Simulation summary

Within LAK ΔSCF on r²SCAN geometries, a Ga atom (neighbours O at 1.83, 1.84 and 1.85 Å; H at 1.59 Å; nearest metal Zn at 2.96 Å; 1.59 Å from the defect) at an O vacancy holding one H (charge -1; as H on metal; the missing O was bonded to 1 In, 2 Ga and 1 Zn; nearest metals Ga at 1.9 Å, Ga at 2.2 Å, In at 2.3 Å, Ga at 2.9 Å and Zn at 3.0 Å) in low-density non-crystalline InGaZnO4 (mass density 4.75 g/cm³) (remark: not checked against measurements; a learned potential made the glass; metals trap two of the electrons, and in HSE06 such forms are almost never as stable as charge +1; without the cell's charged background, about 0.2 eV higher per unit of positive charge) is found to have an EB(Ga 2p) − ⟨EB(Ga 2p, defect-free film)⟩ of -0.36 eV.